Calculated properties

Crystal & Symmetry & System & Method & Remark & Result \\
\hline
gas-phase proton-transfer reaction WH$_{3}$F$_{3}$ + H$_{2}$ → WH$_{4}$F$_{2}$ + HF & - & - & ωB97X-D3(BJ) & - & W-H distance (new bond in the first product) 1.68 Å; W-H Mayer bond order (new bond in the first product) 0.91; Hirshfeld charge on the W in the first product 0.62 e; H-F distance (new bond in the second product) 0.93 Å; H-F Mayer bond order (new bond in the second product) 0.97 \\
hydroxylated monoclinic HfO2(-111), with 2.3 terminal OH and 2.3 bridging OH per nm² & - & reaction O-H* + O-Zr(NMe2)3* → (O)2Zr(NMe2)2* + HNMe2 (later ligand exchange; following O-H* + Zr(NMe2)4 → O-Zr(NMe2)3* + HNMe2; the grafted Zr is bonded to two O of the surface), 1.31 nm² cell & ωB97M-V//r²SCAN+rVV10 & not checked against measurements; other bonds change too & reaction energy (to the separated products) 2.17 eV; reaction energy (to the adsorbed products, before desorption) 0.53 eV; desorption energy of the gaseous product 1.64 eV \\
zincblende AlP & F-43m, no. 216 & ruthenium substitutional on aluminum, charge +1, defect conc. 1E20 cm-3, w/o free-carrier scattering & r²SCAN + T-matrix and Boltzmann transport & this method missed its lab check on dopants that give free carriers; the defect's scattering is probably a little low & mean phonon-defect scattering rate from the force-constant change alone (1 THz) 0.0056 ns⁻¹; mean phonon-defect scattering rate from the force-constant change alone (1.5 THz) 0.034 ns⁻¹; mean phonon-defect scattering rate from the force-constant change alone (2 THz) 0.19 ns⁻¹; mean phonon-defect scattering rate from the force-constant change alone (3 THz) 3.4 ns⁻¹; mean phonon-defect scattering rate from the force-constant change alone (4 THz) 15 ns⁻¹; mean phonon-defect scattering rate from the force-constant change alone (6 THz) 27 ns⁻¹ \\
SiO$_{2}$ on Si$_{0.75}$Ge$_{0.25}$(001) pseudomorphic to Si & - & Si dangling bond (backed by two Si and one Ge, a centre of the Pb family) near the interface, 0.9 Å into the Si0.75Ge0.25 from interface 1, total charge 0, reaction: Si-H + H2S → Si-SH + H2 & r²SCAN+rVV10 & one path at one site in one model; the reactants have a lower arrangement; the products have a lower arrangement; not checked against measurements & reaction energy (final less initial state) 0.10 eV \\
rutile TiO$_{2}$ & P4$_{2}$/mnm, no. 136 & silver substitutional on titanium, charge -2, spin 1/2, about C2h symmetry, nucleus: Ti with 6 O at 1.87 to 2.05 Å, 3.49 Å from the atom with the most spin, mean of 2 alike & DFT-HSE06 & hardly checked against measurements for such a metal & isotropic ⁴⁷Ti hyperfine coupling a -0.13 MHz; axial ⁴⁷Ti hyperfine coupling b (A∥ = a + 2b) -0.39 MHz \\
a-InZnO (In:Zn = 2:1) & - & O atom (bonded to 3 In and 1 Zn; 3.57 Å from the defect) at interstitial H (charge -1; as a hydroxyl; nearest metals Zn at 2.4 Å, In at 2.5 Å, Zn at 2.6 Å, In at 2.8 Å and In at 3.1 Å) & DFT-r2SCAN & such values missed their lab check; a learned potential made the glass; metals trap two of the electrons, and in HSE06 such forms are almost never as stable as charge +1; includes a lasting rearrangement of the glass; the sign means little, as η is near 1 & quadrupole coupling C_Q of ¹⁷O -2.46 MHz; field-gradient asymmetry η 0.95 \\
Al2O3 on GaN(0001) & - & N atom (bonded to 1 N at 1.26 Å and 2 Ga at 2.02 to 2.08 Å; 1.6 Å from the defect's centre; 5.7 Å into the GaN from the interface at the N face (000-1) of GaN) at a Ga vacancy (charge +3; 4.2 Å into the GaN from the interface at the N face (000-1) of GaN) in a stack & HSE06 ΔSCF & atoms' shifts narrowly missed their lab check; one small model of the interface; the glass has partly ordered; atoms move off their sites; not converged with the cell's size & core-level N 1s binding-energy shift (relative to the mean line inside the GaN without the defect) 2.64 eV \\
bare θ-TaN(0001), ending in Ta & - & ordered monolayer of the phosphonic acid C6H7O3P (R-PO(OH)2 → RPO3H* + ½ H2, R = phenyl), 3.84 molecules per nm², 2 per cell & optB88-vdW on rev-vdW-DF2 geometries & not checked against measurements; noisy by about 0.05 eV & work function of the uncoated surface 5.26 eV \\
homogeneous gas reaction in which SiH$_{2}$(OCH$_{3}$)$_{2}$ and BH$_{3}$ swap ligands to yield SiH$_{3}$OCH$_{3}$ and BH$_{2}$OCH$_{3}$ & - & - & transition-state theory with Eckart tunneling on ωB97M-V//ωB97X-D3(BJ) & not checked against measurements; overstated, as the saddle lies below the reactants & log10 of the reaction probability per collision (100 °C, high-pressure limit) -3.8; log10 of the reaction probability per collision (200 °C, high-pressure limit) -4.0; log10 of the reaction probability per collision (300 °C, high-pressure limit) -4.2; log10 of the reaction probability per collision (400 °C, high-pressure limit) -4.2 \\
monoclinic ZrO$_{2}$ & P2$_{1}$/c, no. 14 & nitrogen substitutional on oxygen, 3-fold Zr-coordinated O site, mean distance 2.09 Å, total magnetic moment 0 μB for q = +1 and 1 μB for q = 0 & DFT-r2SCAN & one charge is never the lowest (negative U); a lower electronic state was found; such values missed their lab check & relaxation energy (charge +1, from the geometry of charge 0) 1.72 eV \\
NH2N adsorbed on Ir(100) & - & - & rev-vdW-DF2 & - & net Bader charge on the adsorbate -0.16 e; work function change on adsorption (one adsorbate per 1.19 nm²) -1.03 eV; highest harmonic wavenumber of the adsorbate 3520 cm-1 \\
H transfer from adsorbed C$_{2}$H$_{6}$ to the Si/Ti-terminated C54-TiSi$_{2}$(131) surface (unit cell with a < b < c) to give C$_{2}$H$_{5}$* and H* & - & - & harmonic transition-state theory on rev-vdW-DF2 & this method missed its lab check on barriers; the barrier may be too low, as DFT didn't follow the whole path & log10 of the forward rate constant in s⁻¹ (200 °C) 3.9; log10 of the forward rate constant in s⁻¹ (300 °C) 5.3; log10 of the forward rate constant in s⁻¹ (400 °C) 6.2; log10 of the backward rate constant in s⁻¹ (300 °C, per site at unit coverages) 8.0; log10 of the reaction probability per collision from the gas (300 °C) -4.9 \\
hydrolytic Si–O bond cleavage in the titanium silicate cluster SiF$_{3}$-OTi(OH)$_{3}$ with aqueous H$_{3}$O⁺ as the acid & - & 3 additional explicit H₂O, etchant at 1 mol L⁻¹, associative reaction path & ωB97M-V/C-PCM//B3LYP-D4 & this method missed its lab check; the metal has fewer neighbors than in many solids, so may react far more easily than its film; the metal may hold too few waters; forms with a further bridge, which can be much lower, were left out & Gibbs energy barrier at 25 °C (largest rise from the reactants or any minimum reached first) 43.7 kJ/mol; log10 of the Eyring rate per bond in s⁻¹ (25 °C, 1 mol/L of etchant) 5.1 \\
elementary step Co(CO)$_{3}$(NO)* → Co(CO)$_{3}$* + NO* on CoAl(110) (Al/Co termination) precovered with 4.4 H per nm² & - & surface cell area 0.91 nm² & RPBE//rev-vdW-DF2 & the program warned about an electronic state & activation barrier from the adsorbed reactant 0.65 eV; energy of the transition state relative to the gas-phase reactant -0.45 eV \\
amorphous In-Ga-Zn oxide (In:Ga:Zn = 1:1:4) & - & O atom (bonded to 1 In, 2 Ga and 1 Zn; 2.59 Å from the defect) at interstitial H (charge -1; as H on metal; nearest metals Zn at 1.6 Å, Ga at 2.2 Å, Ga at 2.6 Å, Ga at 3.0 Å and Zn at 3.1 Å) & DFT-r2SCAN & not checked against measurements; a learned potential made the glass; usually not the lowest form at this charge; includes a lasting rearrangement of the glass; without the cell's charged background, about 0.2 eV higher per unit of positive charge; with the core hole its sign may differ & initial-state O 1s binding-energy shift (relative to its element's mean in the defect-free film) 0.18 eV; initial-state O 1s binding-energy shift (relative to the same atom without the defect) -0.08 eV \\
amorphous In-Zn oxide (In:Zn = 1:2) & - & In atom (bonded to 5 O at 2.05 to 2.23 Å), defect-free, quenched sample 4 & DFT-r2SCAN & such values missed their lab check, which had only other elements; a learned potential made the glass; the sign means little, as η is near 1 & quadrupole coupling C_Q of ¹¹⁵In -235 MHz; field-gradient asymmetry η 0.91 \\
Ga diffusion in bulk hcp Ru & - & - & RPBE & the same calculation in r2SCAN missed its lab check & activation energy including any defect formation 4.35 eV \\
ZrO$_{2}$ (Pca2₁) doped with Sn at 6.25% of the cation sublattice & - & ε = +2% (biaxial), (001) film, Zr$_{30}$Sn$_{2}$O$_{64}$ SQS supercell, uniform P reversal along the tetragonal-mediated path & DFT-r2SCAN & not checked against measurements; the tetragonal structure is no minimum here, so the path may pass by others & energy of the reversed state relative to the start, with the dopants left in place 2.4 meV per formula unit; spontaneous polarization (half the charge switched along c) 37.7 μC/cm² \\
LaCl$_{3}$ (10-10) & - & reaction La* + Cl* + NH3(g) → La(NH2)* + HCl(g) at a top La atom (originally bonded to 8 Cl), 1.96 nm² surface cell & rev-vdW-DF2//r²SCAN+rVV10 & not checked against measurements & reaction energy of the ligand's uptake 1.19 eV \\
α-quartz SiO2 & P3221 & Mg on Si's site next to S on O's site, charge +1, spin 1/2, about C1 symmetry, nucleus: O with 1 S at 1.59 Å and 1 Si at 1.72 Å, 1.59 Å from the atom with the most spin & DFT-HSE06 & this charge is never the stable one & isotropic ¹⁷O hyperfine coupling a -16.6 MHz; axial ¹⁷O hyperfine coupling b (A∥ = a + 2b) -24.1 MHz; quadrupole coupling eQVzz/h of ¹⁷O -10.3 MHz; field-gradient asymmetry η 0.06; net spin on the atom (in its Voronoi cell) 0.131 electrons; net s spin on the atom (in its PAW sphere) 0.003 electrons \\
4-atom tin cluster supported on clean CoSi$_{2}$(111) with Si-Co-Si trilayer termination & - & most stable configuration found, no reaction with the surface & RPBE & the same calculation in r2SCAN+rVV10 missed its lab check & binding energy per atom against isolated adatoms (positive if bound) -0.55 eV; energy to detach one atom as an isolated adatom -0.51 eV; binding energy per atom against free atoms (positive if bound) 3.31 eV; energy to split into adsorbed clusters of 2 and 2 atoms 0.41 eV \\
HfO$_{2}$ (Pca2₁) doped with Ce at 6.25% of the cation sublattice & - & ε = +3% (biaxial), (001) film, Hf$_{30}$Ce$_{2}$O$_{64}$ SQS supercell, uniform P reversal along the tetragonal-mediated path & DFT-PBEsol & not checked against measurements; the tetragonal structure is no minimum here, so the path may pass by others & energy of the reversed state relative to the start, with the dopants left in place 3.0 meV per formula unit; spontaneous polarization (half the charge switched along c) 39.8 μC/cm² \\
amorphous HfO$_{2}$ on an amorphous In$_{2}$O$_{3}$ substrate & - & O atom (bonded to 1 H at 0.96 Å and 2 In at 2.17 to 2.27 Å; bonded to the added H; 2.7 Å into the amorphous In2O3 from the interface) at an In vacancy with added 3 H (charge +6; 3.0 Å into the amorphous In2O3 from the interface) in a stack & PBEsol ΔSCF on HSE06 geometries & atoms' shifts narrowly missed their lab check; one small model of the interface; includes a wider rearrangement of the stack; an unsure alignment & core-level O 1s binding-energy shift (relative to the mean line inside the amorphous In2O3 without the defect) 1.66 eV; initial-state part of the O 1s shift (relative to the mean line inside the amorphous In2O3 without the defect) 0.71 eV; final-state (screening) part of the O 1s shift (relative to the mean line inside the amorphous In2O3 without the defect) 0.95 eV \\
gaseous Ir(EtCp)2 & - & name: bis(ethylcyclopentadienyl)iridium & G0W0@ωB97X-D3(BJ)//ωB97X-D3(BJ) & not checked against measurements & binding energy of occupied level 19 (counted from the highest, with levels of like energy grouped) 14.0 eV; binding energy of occupied level 20 (counted from the highest, with levels of like energy grouped) 14.5 eV; binding energy of occupied level 21 (counted from the highest, with levels of like energy grouped) 15.2 eV; binding energy of occupied level 22 (counted from the highest, with levels of like energy grouped) 16.6 eV; binding energy of occupied level 23 (counted from the highest, with levels of like energy grouped) 17.5 eV; binding energy of occupied level 24 (counted from the highest, with levels of like energy grouped) 17.8 eV \\
non-defective Si-N bond near the Si$_{3}$N$_{4}$-on-Al$_{0.25}$Ga$_{0.75}$N interface (polar faces) & - & 1.1 Å into the amorphous Si3N4 from interface 2, the N face, (000-1), of Al0.25Ga0.75N against Si3N4, total charge 0, reaction: Si-N + H2O → Si-OH + H-N & DFT-r2SCAN & one path at one site in one model; the bonds that change differ from those named; an end point may not be fully relaxed; may include a change elsewhere in the stack; more than one step, with one saddle converged; the path dips below its end; only H's modes are counted, with one too many at the saddle; not checked against measurements & zero-point correction to the forward barrier (with hydrogen) -0.013 eV; zero-point correction to the forward barrier (with deuterium) -0.010 eV; zero-point correction to the reverse barrier (with hydrogen) 0.004 eV; zero-point correction to the reverse barrier (with deuterium) 0.003 eV; zero-point correction to the reaction energy (with hydrogen) -0.017 eV; zero-point correction to the reaction energy (with deuterium) -0.012 eV \\
gaseous InMeF2 & - & name: difluoro(methyl)indium & binary-encounter-Bethe (BEB) theory on G0W0 levels//ωB97X-D3(BJ) & not checked against measurements & electron-impact ionization rate coefficient (Maxwellian electrons, kT = 2 eV) 7e-17 m³/s; electron-impact ionization rate coefficient (Maxwellian electrons, kT = 3 eV) 8.6e-16 m³/s; electron-impact ionization rate coefficient (Maxwellian electrons, kT = 5 eV) 7.5e-15 m³/s; electron-impact ionization rate coefficient (Maxwellian electrons, kT = 10 eV) 4.9e-14 m³/s \\
reaction Mo(EtCp)* + H* → Mo* + EtCpH* on Mo(110) & - & EtCpH: 1-ethylcyclopentadiene & harmonic transition-state theory on optB88-vdW//rev-vdW-DF2 & the same calculation in rev-vdW-DF2 missed its lab check on barriers; an adsorbate's ring lies on the surface, and has nearly left its metal; the saddle is only one stage's, and another may be higher; DFT didn't follow the whole path & log10 of the forward rate constant in s⁻¹ (200 °C, per site at unit coverages) -6.8; log10 of the forward rate constant in s⁻¹ (300 °C, per site at unit coverages) -3.4; log10 of the forward rate constant in s⁻¹ (400 °C, per site at unit coverages) -0.9 \\
beta-Si$_{3}$N$_{4}$ (0001) surface, 6.0 NH$_{2}$/nm² + 6.0 NH/nm² & - & reaction Hf-N-H* + TaCl5 → Hf-N-TaCl4* + HCl (next cycle's ligand exchange; following N-H* + HfCl4 → N-HfCl3* + HCl and then N-HfCl3* + NH3 → N-HfCl2(NH2)* + HCl and then N-HfCl2(NH2)* + NH3 → N-HfCl(NH2)2* + HCl and then N-HfCl(NH2)2* + NH3 → N-Hf(NH2)3* + HCl; the grafted Hf is bonded to one N and two NH2 of the surface), 1.50 nm² surface cell & ωB97M-V//r²SCAN+rVV10 & r2SCAN+rVV10 missed its lab check on barriers; a higher saddle may lie on the way; other bonds change too; the path ends above the lowest product, and the step's own rise may be far lower & overall barrier (largest rise from any state to a later one, desorption included) 1.70 eV \\
amorphous In-Ga oxide (In:Ga = 2:1) & - & O atom (bonded to 1 In and 3 Ga; 2.95 Å from the defect) at an O vacancy (charge 0; the missing O was bonded to 2 In and 2 Ga; nearest metals Ga at 1.6 Å, In at 2.1 Å, Ga at 2.2 Å, In at 2.4 Å and Ga at 3.4 Å) & DFT-r2SCAN & not checked against measurements; a learned potential made the glass; the structure isn't a minimum in HSE06; with the core hole its sign may differ & initial-state O 1s binding-energy shift (relative to its element's mean in the defect-free film) -0.08 eV; initial-state O 1s binding-energy shift (relative to the same atom without the defect) -0.08 eV \\
regular Si–O bond near the interface of orthorhombic-phase Hf$_{0.5}$Zr$_{0.5}$O$_{2}$(100) on amorphous SiO$_{2}$ & - & 0.1 Å into the amorphous SiO2 from interface 2, total charge 0, reaction: among the atoms of Si-O + H2, a step that breaks Si-O and H-H and forms Zr-O, Si-H and O-H & DFT-HSE06 & one path at one site in one model; a more direct path may be much lower; not checked against measurements & energy of the transition state relative to the neutral site alone and H2 in the gas 2.66 eV \\
a-In–Ga–Zn–O with cation ratio In:Ga:Zn = 10:1:1 & - & O atom (bonded to 4 In; 2.93 Å from the defect) at an O vacancy holding one H (charge +1; as H on metal; the missing O was bonded to 4 In; nearest metals In at 2.1 Å, In at 2.1 Å, In at 2.5 Å, In at 2.9 Å and Zn at 3.7 Å) & DFT-r2SCAN & not checked against measurements; a learned potential made the glass; without the cell's charged background, about 0.2 eV higher per unit of positive charge; with the core hole its sign may differ & initial-state O 1s binding-energy shift (relative to its element's mean in the defect-free film) -0.34 eV; initial-state O 1s binding-energy shift (relative to the same atom without the defect) 0.14 eV \\
MFM capacitor at V = 0 (film: Pca21 ZrO$_{2}$ (001), both electrodes: Mo (110)) & - & 8 cation planes thick, bcc Mo strained to fit the film, abrupt single-domain model, polarization counted from cubic fluorite, with 1/2 O removed for each outermost cation at its top interface, polarized away from the top interface & TASK on r²SCAN+rVV10 geometries & not checked against measurements & out-of-plane electric field in the film (negative if it opposes the polarization) 0.5 MV/cm \\